[PET-OMat-S (machine-learned potential)] HfTi₂Cu₃ (space group No. 164): bulk elastic modulus = 122 GPa
[PET-OMat-S (machine-learned potential)] BaNiZnAl2 (space group I4mm): bulk elastic modulus = 46 GPa
[r2SCAN] Sr₂Ag₂HfSe₅ (space group No. 12): bulk elastic modulus = 58 GPa
[MACE-MPA-0 (machine-learned potential)] WMoRuNi (space group No. 25): bulk elastic modulus = 267 GPa
[HSE06] SrAl2Y (space group Fm-3m): bulk elastic modulus = 45 GPa
[rVV10] ZrTiSnTe₆ (space group No. 156): bulk elastic modulus = 31 GPa
[PET-MAD-S 1.6 (machine-learned potential)] In₆AlP₇ (space group No. 119): bulk elastic modulus = 67 GPa
[PET-OMat-S (machine-learned potential)] MgZr3Ir2NiAl2 (space group Amm2): bulk elastic modulus = 134 GPa
[GFN1-xTB (tight binding)] ordered GaP₀.₂₅As₀.₅Sb₀.₂₅ (space group No. 160): bulk elastic modulus = 59 GPa
[PBEsol] zinc metasilicate (ZnSiO₃) (space group No. 155): bulk elastic modulus = 230 GPa; vs measured: ZnSiO3 (high-pressure P21/c clinopyroxene): bulk modulus = 68 GPa (high-pressure phase, K0 referred to zero pressure)
[PBEsol] La₂PdCu (space group No. 123): bulk elastic modulus = 66 GPa
[r2SCAN] Ta8Zr3Nb (space group C2/m): bulk elastic modulus = 153 GPa
[PET-OMAD-S (machine-learned potential)] Y2O2Te (space group I4/mmm): bulk elastic modulus = 81 GPa
[PBEsol] LaLu₂Zn (space group No. 99): bulk elastic modulus = 49 GPa
[PET-MAD-S 1.6 (machine-learned potential)] Ga5Sb3Se3 (space group Pmm2): bulk elastic modulus = 35 GPa
[SevenNet-l3i5 (machine-learned potential)] Ag2SiSe3 (space group Imm2): bulk elastic modulus = 47 GPa